DFT results

r2SCAN+rVV10 run on SnCs2Te3 in P-1, no. 2 finished: heat of formation = -0.88 eV atom⁻¹
r2SCAN+rVV10 run on CdCa2AsP in Cmc21, no. 36 finished: heat of formation = -1.11 eV atom⁻¹